Simulation summary

| formula | symmetry | system | functional | rigidity modulus [GPa] | Young's modulus [GPa] |
|---|---|---|---|---|---|
| TeSe<sub>2</sub> | C2 | - | r2SCAN+rVV10 | 13 | 34 |
| Fe<sub>3</sub>B<sub>2</sub> | P4/mbm | no spin | r²SCAN | 137 | 361 |
| Ba3SrI8 | Pm | - | r²SCAN | 8 | 22 |
| K3Cu3P2 | R-3m | - | r²SCAN | 14 | 36 |
| O3-NaScO<sub>2</sub> | - | - | r²SCAN | 80 | 194 |
| ZrZn<sub>2</sub>Sn | P4/mmm | - | r²SCAN | 63 | 157 |
| Fe5Cr(PO4)6 | C2/m | - | r2SCAN+U | 75 | 185 |
| AgRhS2 | R3m | - | r²SCAN | 28 | 77 |
| Zn<sub>2</sub>Sn<sub>2</sub>AsP<sub>3</sub> | C2 | - | r²SCAN | 42 | 104.1 |
| monoclinic Zn<sub>3</sub>(BO<sub>3</sub>)<sub>2</sub> | - | - | r²SCAN | 31 | 85 |
| LiV(PO4)(OH) | P-1 | - | r2SCAN+U+rVV10 | 63 | 156 |
| Sr<sub>2</sub>MnSn<sub>2</sub>O<sub>8</sub> | C2/m | - | r2SCAN+U | 50 | 131 |
| HgCdSeS | R3m | - | r²SCAN | 15 | 41 |
| Li<sub>2</sub>PbF<sub>6</sub> | P-31m | - | r²SCAN | 37 | 93 |
| FeNbTe<sub>3</sub> | P2<sub>1</sub>/m | - | r2SCAN+rVV10 | 21 | 50 |
| Pb<sub>3</sub>SnTe<sub>4</sub> | P4/mmm | - | r2SCAN+rVV10 | 28 | 70 |